The band of the Si-O stretch of OH bonded to Si (mixed with the bend of OH bonded to Si; motion of the slab's own bonds; the 2nd highest in wavenumber of 3 such; one mode per cell) at the reacting site after the step O-H* + SiMe3Cl → O-SiMe3* + HCl on amorphous SiO2 with 4.1 OH per nm² (1.5 nm² cell) was studied in DFT-PBEsol (remark: one small patch, and a learned potential made the glass; the product may have lower forms), where its mean length of the stretching bonds equals 1.603 Å.
The band of the Si-N stretch of NH bonded to Ru and Si (one mode per cell) at the reacting site after the step N-H* + RuCp2 → N-Ru(C5H5)* + CpH on β-Si$_3$N$_4$(0001) with NH$_2$ and NH coverages of 6.0 and 6.0 nm⁻² (A$_{cell}$ = 1.5 nm²) was studied in r2SCAN+rVV10 (remark: the product may have lower forms), where its mean length of the stretching bonds equals 1.703 Å, its Cartesian force constant between the bond's two atoms (along the bond) equals 21.8 eV/Å² and its share of the named motion in the band equals 61 %.